Simulation summary

[rev-vdW-DF2] 4-atom Bi nanocluster on the Si(100)-(2×1) surface whose dimer atoms are each terminated by one H, most stable structure located, not reacted with the substrate (remark: the same calculation in r2SCAN+rVV10 missed its lab check; rests on an intact structure that is metastable against reacting with the surface): energy gain per atom on clustering of isolated adatoms (positive if clustering is favorable) = 2.06 eV, detachment energy of one atom to an isolated adatom = 3.43 eV
[rev-vdW-DF2] Ir_2 cluster on α-cristobalite SiO2(101) with 4.9 Si-CH3 groups per nm², most stable structure located, not reacted with the substrate (remark: the same calculation in r2SCAN+rVV10 missed its lab check; rests on an intact structure that is metastable against reacting with the surface): energy gain per atom on clustering of isolated adatoms (positive if clustering is favorable) = 2.43 eV, detachment energy of one atom to an isolated adatom = 4.86 eV, energy per metal atom referenced to the bulk phase of the metal = 4.82 eV, mean adsorption energy per atom relative to free atoms (positive = exothermic) = 2.89 eV
[GGA-PBEsol] cluster of 2 Cu atoms on TiN(111) where the next N layer is replaced in full by NH, most stable structure located, not reacted with the substrate (remark: the same calculation in r2SCAN+rVV10 missed its lab check; an idealized termination): energy gain per atom on clustering of isolated adatoms (positive if clustering is favorable) = 0.04 eV, detachment energy of one atom to an isolated adatom = 0.07 eV, energy per metal atom referenced to the bulk phase of the metal = 1.68 eV, mean adsorption energy per atom relative to free atoms (positive = exothermic) = 2.40 eV